WTa$_{2}$Al$_{8}$ (C2/m, no. 12), uniaxial [001] strain of -2%; r2SCAN; average volume per atom 15.4 Å3/atom
Sr$_{2}$Au$_{6}$In (Fm$\bar{3}$m, no. 225); r2SCAN; average volume per atom 23.9 Å3/atom